The reaction Hf(NMe2)4 → C8H23HfN4* + H* (by C-H scission, on the surface's metal atoms; Hf(NMe2)4 = tetrakis(dimethylamido)hafnium) at a full inhibitor layer of (dimethylamino)trimethylsilane (bound by SiMe3(NMe2) → SiC3H9* + C2H6N*; 1.1 per nm²), less one molecule per cell, on (2×2)-O/Ru(0001) with 1/4 ML of O at hcp sites (1.76 nm² surface unit cell, gas-phase pressure of 10 Pa) was studied in transition-state theory on optB88-vdW//r²SCAN+rVV10 (remark: not checked against measurements; with estimated vibrations), where its activation energy for reaction out of the adsorbed state from the Arrhenius equation at 250 °C equals 0.79 eV, its log10[k(250 °C)/s⁻¹] for the adsorbed precursor state reacting equals 5.5, its base-10 logarithm of the reverse rate coefficient in s⁻¹ at 250 °C equals 6.3 and its log10 of the reactive sticking coefficient at 250 °C equals 0.0.
Within transition-state theory on rev-vdW-DF2//r²SCAN+rVV10, the reaction [CH3O]* + Mo(cht)(CO)3 → [CH3O]Mo(cht)(CO)2* + CO (Mo(cht)(CO)3 = tricarbonyl(cycloheptatriene)molybdenum) at a full inhibitor layer of trimethoxy(propyl)silane (bound by Si(nPr)(OMe)3 → SiC5H13O2* + CH3O*; 1.7 per nm²), less one molecule per cell, on TiN(100) (clean surface) (1.78 nm² surface unit cell, gas-phase pressure of 10 Pa) (remark: not checked against measurements; a spectator ligand has slipped on or left its metal; an unconfirmed saddle; with estimated vibrations) is found to have an activation energy for reaction out of the adsorbed state from the Arrhenius equation at 250 °C of 1.21 eV, a log10[k(250 °C)/s⁻¹] for the adsorbed precursor state reacting of 1.4, a base-10 logarithm of the reverse rate coefficient in s⁻¹ at 250 °C of 10.8 and a log10 of the reactive sticking coefficient at 250 °C of -8.5.
Within transition-state theory on optB88-vdW//r²SCAN+rVV10, the reaction RuCpEt(CO)2 → C9H9O2Ru* + H* (by C-H scission; RuCpEt(CO)2 = dicarbonyl(cyclopentadienyl)(ethyl)ruthenium) on bare Co(0001) (0.84 nm² cell, gas at 10 Pa) (remark: r2SCAN+rVV10 missed its lab check on sticking probabilities; with estimated vibrations) is found to have an activation energy for reaction out of the adsorbed state from the Arrhenius equation at 250 °C of 0.21 eV, a log10[k(250 °C)/s⁻¹] for the adsorbed precursor state reacting of 11.5, a base-10 logarithm of the reverse rate coefficient in s⁻¹ at 250 °C of 10.4 and a log10 of the reactive sticking coefficient at 250 °C of 0.0.
Within transition-state theory on r²SCAN+rVV10, the reaction Ru(tmm)(CO)3 → C7H5O3Ru* + H* (by C-H scission; Ru(tmm)(CO)3 = tricarbonyl(trimethylenemethane)ruthenium) at a full inhibitor layer of butanethiol (bound by BuSH → C4H9S* + ½ H2; 6.1 per nm²), less one molecule per cell, on bare tungsten(110) (1.48 nm² surface unit cell, gas-phase pressure of 10 Pa) (remark: not checked against measurements; the reference layer relaxed to a lower form; with estimated vibrations) is found to have an activation energy for reaction out of the adsorbed state from the Arrhenius equation at 250 °C of 1.42 eV, a log₁₀ of the Arrhenius prefactor for the surface reaction starting from the adsorbed state, in s⁻¹, at 250 °C of 10.3, a log10[k(250 °C)/s⁻¹] for the adsorbed precursor state reacting of -3.4, a base-10 logarithm of the reverse rate coefficient in s⁻¹ at 250 °C of 2.7 and a log10 of the reactive sticking coefficient at 250 °C of -16.4.
Within transition-state theory on ωB97M-V//r²SCAN+rVV10, the reaction RuCp2 → Ru(C5H5)* + C5H5* (RuCp2 = bis(cyclopentadienyl)ruthenium) on unpassivated a-Al2O3 slab without adsorbates (1.11 nm² surface unit cell, gas-phase pressure of 10 Pa) (remark: r2SCAN+rVV10 missed its lab check on sticking probabilities; a lower path may exist; includes a rearrangement of the surface; one patch of a glass that a learned potential made) is found to have an activation energy for reaction out of the adsorbed state from the Arrhenius equation at 250 °C of 2.82 eV, a log10[k(250 °C)/s⁻¹] for the adsorbed precursor state reacting of -13.2 and a lg(rf / s⁻¹) per site, reverse reaction excluded, T = 250 °C of -15.0.
The reaction Al(iBu)3 → C12H26Al* + H* (by C-H scission; Al(iBu)3 = triisobutylaluminium) at a full inhibitor layer of aniline (bound by aniline → C6H6N* + ½ H2; 5.4 per nm²), less one molecule per cell, on bare Cu(111) (1.48 nm² cell, gas at 10 Pa) was studied in transition-state theory on optB88-vdW//r²SCAN+rVV10 (remark: not checked against measurements; with estimated vibrations), where its activation energy for reaction out of the adsorbed state from the Arrhenius equation at 250 °C equals 1.65 eV, its log10[k(250 °C)/s⁻¹] for the adsorbed precursor state reacting equals -2.6, its base-10 logarithm of the reverse rate coefficient in s⁻¹ at 250 °C equals 7.8 and its log10 of the reactive sticking coefficient at 250 °C equals -13.9.
Within transition-state theory on r²SCAN+rVV10, the reaction [C8H17O3P]H* + MoO2Cl2 → [C8H17O3P]MoO2Cl* + HCl at a full inhibitor layer of octylphosphonic acid (bound by OctPO3H2 + NH2* → PC8H18O3* + NH3; 4.3 per nm²), less one molecule per cell, on amorphous Si3N4 with surface densities of 4.3 NH2 and 4.3 NH per nm² (1.16 nm² surface unit cell, gas-phase pressure of 10 Pa) (remark: not checked against measurements; an unconfirmed saddle; its edge-sharing tetrahedra may be unusually reactive; one patch of a glass that a learned potential made; the reference layer relaxed to a lower form; the slab has a lower form; with estimated vibrations) is found to have an activation energy for reaction out of the adsorbed state from the Arrhenius equation at 400 °C of 0.42 eV, a log10[k(400 °C)/s⁻¹] for the adsorbed precursor state reacting of 8.5 and a log10 of the reactive sticking coefficient at 400 °C of -4.9.
The reaction Mo(PhEt)2 → C16H19Mo* + H* (by C-H scission; Mo(PhEt)2 = bis(ethylbenzene)molybdenum) on bare C54-TiSi2(001) slab (1.57 nm² surface unit cell, gas-phase pressure of 10 Pa) was studied in transition-state theory on rev-vdW-DF2//r²SCAN+rVV10 (remark: this method missed its lab check on sticking probabilities; a higher saddle may lie on the way; crowded by its periodic images; the adsorbed molecule has a nearly broken bond; the slab has a lower form), where its activation energy for reaction out of the adsorbed state from the Arrhenius equation at 250 °C equals 0.32 eV and its log10[k(250 °C)/s⁻¹] for the adsorbed precursor state reacting equals 11.6.
The reaction Ru(PhEt)(Et-chd) → Ru(PhEt)* + Et-chd (with further changes of bonds; Ru(PhEt)(Et-chd) = (1-ethyl-1,4-cyclohexadiene)(ethylbenzene)ruthenium) on α-cristobalite SiO2(101) slab with 4.9 Si-H terminations per nm² of surface (1.63 nm² surface unit cell, gas-phase pressure of 10 Pa) was studied in transition-state theory on ωB97M-V//r²SCAN+rVV10 (remark: r2SCAN+rVV10 missed its lab check on sticking probabilities; a lower path may exist; an upper limit; from a constrained structure, not a true saddle; with estimated vibrations), where its activation energy for reaction out of the adsorbed state from the Arrhenius equation at 250 °C equals 1.43 eV, its log10[k(250 °C)/s⁻¹] for the adsorbed precursor state reacting equals -0.4 and its log10 of the reactive sticking coefficient at 250 °C equals -11.9.
Within transition-state theory on r²SCAN+rVV10, the reaction O-H* + MoCl5 → O-MoCl4* + HCl at a full inhibitor layer of acetic acid (bound by AcOH + OH* → C2H3O2* + H2O; 4.1 per nm²), less one molecule per cell, on amorphous MoO3 slab with a surface OH density of 4.1 per nm², modeling the native oxide on molybdenum (1.46 nm² surface unit cell, gas-phase pressure of 10 Pa) (remark: not checked against measurements; from a constrained structure, not a true saddle; one patch of a glass that a learned potential made; the products lie above the transition state; the reference layer relaxed to a lower form; with estimated vibrations) is found to have an activation energy for reaction out of the adsorbed state from the Arrhenius equation at 400 °C of 0.42 eV, a log₁₀ of the Arrhenius prefactor for the surface reaction starting from the adsorbed state, in s⁻¹, at 400 °C of 13.2 and a log10[k(400 °C)/s⁻¹] for the adsorbed precursor state reacting of 10.1.
Within transition-state theory on optB88-vdW//r²SCAN+rVV10, the reaction [C8H17O3P]H* + MoCl5 → [C8H17O3P]MoCl4* + HCl at a full inhibitor layer of octylphosphonic acid (bound by OctPO3H2 → PC8H18O3* + ½ H2; 5.9 per nm²) on bare molybdenum(110) (1.54 nm² surface unit cell, gas-phase pressure of 10 Pa) (remark: not checked against measurements; from a constrained structure, not a true saddle; the adsorbed precursor is ionized, so this holds only at about one per cell; with estimated vibrations) is found to have an activation energy for reaction out of the adsorbed state from the Arrhenius equation at 400 °C of 8.27 eV and a log10[k(400 °C)/s⁻¹] for the adsorbed precursor state reacting of -49.9.
Within transition-state theory on r²SCAN+rVV10, the reaction Mo(NMe2)3* + H2 → MoH(NMe2)2* + HNMe2 on amorphous TiO2 with 4.1 OH per nm², carrying the product of O-H* + Mo(NMe2)4 → O-Mo(NMe2)3* + HNMe2 (1.46 nm² cell, gas at 10 Pa) (remark: not checked against measurements; a lower path may exist; one patch of a glass that a learned potential made; the precursor's own reaction is doubtful) is found to have an activation energy for reaction out of the adsorbed state from the Arrhenius equation at 250 °C of 0.73 eV, a log₁₀ of the Arrhenius prefactor for the surface reaction starting from the adsorbed state, in s⁻¹, at 250 °C of 9.6, a log10[k(250 °C)/s⁻¹] for the adsorbed precursor state reacting of 2.6, a base-10 logarithm of the reverse rate coefficient in s⁻¹ at 250 °C of 6.8 and a lg(rf / s⁻¹) per site, reverse reaction excluded, T = 250 °C of -4.9.
The reaction O-H* + Y(MeCp)3 → O-Y(MeCp)2* + MeCpH (Y(MeCp)3 = tris(methylcyclopentadienyl)yttrium) at a full inhibitor layer of (dimethylamino)trimethylsilane (bound by SiMe3(NMe2) + H* → SiC3H9* + C2H7N; 2.5 per nm²), less one molecule per cell, on a-HfO2 with a surface OH coverage of 6.7 per nm² (1.19 nm² surface unit cell, gas-phase pressure of 10 Pa) was studied in transition-state theory on optB88-vdW//r²SCAN+rVV10 (remark: not checked against measurements; one patch of a glass that a learned potential made; with estimated vibrations), where its activation energy for reaction out of the adsorbed state from the Arrhenius equation at 250 °C equals 1.09 eV, its log10[k(250 °C)/s⁻¹] for the adsorbed precursor state reacting equals 0.2, its base-10 logarithm of the reverse rate coefficient in s⁻¹ at 250 °C equals 7.0 and its log10 of the reactive sticking coefficient at 250 °C equals -6.0.
The reaction Ru(C6H6)(chd·H)* + H2 → Ru(chd·H)(H2)* + C6H6 (with the co-reactant's H-H bond parted) on amorphous WO3 with 4.1 OH per nm² (a model of tungsten's native oxide), carrying the product of O-H* + Ru(C6H6)(chd) → O-Ru(C6H6)(chd·H)* (1.46 nm² surface unit cell, gas-phase pressure of 10 Pa) was studied in transition-state theory on rev-vdW-DF2//r²SCAN+rVV10 (remark: not checked against measurements; a higher saddle may lie on the way; a lower path may exist; an unconfirmed saddle; one patch of a glass that a learned potential made; with estimated vibrations), where its activation energy for reaction out of the adsorbed state from the Arrhenius equation at 250 °C equals 0.41 eV, its log10[k(250 °C)/s⁻¹] for the adsorbed precursor state reacting equals 7.6 and its log10 of the reactive sticking coefficient at 250 °C equals -4.5.
Within transition-state theory on optB88-vdW//r²SCAN+rVV10, the reaction Mo(CO)6 → MoC6O6* (in which the surface's O-H bond parts) on wurtzite ZnO(0001) surface hydroxylated with 5.6 OH/nm² at bridging sites (1.08 nm² surface unit cell, gas-phase pressure of 10 Pa) (remark: r2SCAN+rVV10 missed its lab check on sticking probabilities; the polar slab has an unscreened field) is found to have an activation energy for reaction out of the adsorbed state from the Arrhenius equation at 250 °C of 0.26 eV, a log10[k(250 °C)/s⁻¹] for the adsorbed precursor state reacting of 9.5, a base-10 logarithm of the reverse rate coefficient in s⁻¹ at 250 °C of 4.7 and a lg(rf / s⁻¹) per site, reverse reaction excluded, T = 250 °C of 1.2.
The reaction MoO2Br* + H2 → MoHO2* + HBr on amorphous Ta2O5 with an OH density of 4.7 per nm², holding the product of O-H* + MoO2Br2 → O-MoO2Br* + HBr (1.27 nm² surface unit cell, gas-phase pressure of 10 Pa) was studied in transition-state theory on rev-vdW-DF2//r²SCAN+rVV10 (remark: not checked against measurements; one patch of a glass that a learned potential made; the adsorbed and transition states count from slightly different forms of the surface; the precursor's own reaction is doubtful; the slab has a lower form), where its activation energy for reaction out of the adsorbed state from the Arrhenius equation at 250 °C equals 1.48 eV and its log10[k(250 °C)/s⁻¹] for the adsorbed precursor state reacting equals -4.4.
The reaction Ru(tmm)(CO)3 → RuC7H6O3* (in which the surface's O-H bond parts; Ru(tmm)(CO)3 = tricarbonyl(trimethylenemethane)ruthenium) on OH-terminated hexagonal La2O3(0001) at a coverage of 10.0 OH nm⁻² (1.20 nm² surface unit cell, gas-phase pressure of 10 Pa) was studied in transition-state theory on r²SCAN+rVV10 (remark: this method missed its lab check on sticking probabilities; includes a rearrangement of the surface; the slab has a lower form; the surface has many forms, and lower ones may exist), where its activation energy for reaction out of the adsorbed state from the Arrhenius equation at 250 °C equals 0.54 eV, its log₁₀ of the Arrhenius prefactor for the surface reaction starting from the adsorbed state, in s⁻¹, at 250 °C equals 11.9, its log10[k(250 °C)/s⁻¹] for the adsorbed precursor state reacting equals 6.6 and its lg(rf / s⁻¹) per site, reverse reaction excluded, T = 250 °C equals -0.1.
Within transition-state theory on r²SCAN+rVV10, the reaction Mo(cht)(CO)3 → C10H7MoO3* + H* (by C-H scission, on the surface's metal atoms; Mo(cht)(CO)3 = tricarbonyl(cycloheptatriene)molybdenum) on clean distorted cubic-phase TaN(100) (1.54 nm² surface unit cell, gas-phase pressure of 10 Pa) (remark: this method missed its lab check on sticking probabilities; a structure isn't fully relaxed; its electronic state is in doubt; the adsorbed molecule has a nearly broken bond; the ideal slab's distortion is peculiar to this cell) is found to have an activation energy for reaction out of the adsorbed state from the Arrhenius equation at 250 °C of 0.83 eV, a log₁₀ of the Arrhenius prefactor for the surface reaction starting from the adsorbed state, in s⁻¹, at 250 °C of 13.4 and a log10[k(250 °C)/s⁻¹] for the adsorbed precursor state reacting of 5.4.
The reaction O-H* + Ru(EtCp)2 → O-Ru(EtCp)* + EtCpH (Ru(EtCp)2 = bis(ethylcyclopentadienyl)ruthenium) at a full inhibitor layer of acetic acid (bound by AcOH + OH* → C2H3O2* + H2O; 3.8 per nm²), less one molecule per cell, on non-crystalline RuO2 skin on Ru(0001) carrying 3.8 OH groups per nm² (native oxide of ruthenium, modelled) (1.57 nm² surface unit cell, gas-phase pressure of 10 Pa) was studied in transition-state theory on rev-vdW-DF2//r²SCAN+rVV10 (remark: not checked against measurements; its electronic state is in doubt; one patch of a glass that a learned potential made; the reference layer relaxed to a lower form; with estimated vibrations), where its activation energy for reaction out of the adsorbed state from the Arrhenius equation at 250 °C equals 2.02 eV, its log10[k(250 °C)/s⁻¹] for the adsorbed precursor state reacting equals -6.8, its base-10 logarithm of the reverse rate coefficient in s⁻¹ at 250 °C equals 4.3, its Arrhenius activation energy for desorption of the gaseous product at 250 °C equals 0.91 eV, its log10 of the first-order rate constant for desorption of the gaseous product in s⁻¹ at 250 °C equals 10.2 and its log10 of the reactive sticking coefficient at 250 °C equals -18.7.
The reaction Si-H* + HfCl4 → Si-Cl* + HfHCl3 on Si(110) at 1 ML H coverage (one H on every top-layer Si) (1.25 nm² surface unit cell, gas-phase pressure of 10 Pa) was studied in transition-state theory on rev-vdW-DF2//r²SCAN+rVV10 (remark: this method missed its lab check on sticking probabilities), where its activation energy for reaction out of the adsorbed state from the Arrhenius equation at 250 °C equals 1.32 eV, its log10[k(250 °C)/s⁻¹] for the adsorbed precursor state reacting equals -0.8, its base-10 logarithm of the reverse rate coefficient in s⁻¹ at 250 °C equals 9.5 and its log10 of the reactive sticking coefficient at 250 °C equals -14.5.
The reaction SiMe3(NMe2) → C5H14NSi* + H* (by C-H scission; SiMe3(NMe2) = (dimethylamino)trimethylsilane) on bare tantalum(110) (1.23 nm² surface unit cell, gas-phase pressure of 10 Pa) was studied in transition-state theory on rev-vdW-DF2//r²SCAN+rVV10 (remark: this method missed its lab check on sticking probabilities), where its activation energy for reaction out of the adsorbed state from the Arrhenius equation at 250 °C equals 0.31 eV, its log10[k(250 °C)/s⁻¹] for the adsorbed precursor state reacting equals 8.5, its base-10 logarithm of the reverse rate coefficient in s⁻¹ at 250 °C equals -4.8 and its log10 of the reactive sticking coefficient at 250 °C equals -1.4.